| Compound | Space group | Method | Remark | Result |
|---|---|---|---|---|
| Ti2Pt2NiCuZn2 | P-4m2 | DFT-PBEsol | without LO-TO splitting | highest Γ-point phonon frequency 261 cm-1 |
| Cd3HgSeTe3 | Pmm2 | DFT-PBEsol | - | atomic volume 32.6 Å³/atom |
| Mg2CdZnSe2S2 | Amm2 | MACE-MPA-0 (machine-learned potential) | - | atomic volume 25.1 Å³/atom |
| Zn5Tl2S8 | I-4m2 | DFT-PBEsol | doubtful | ε(0) 12.6 |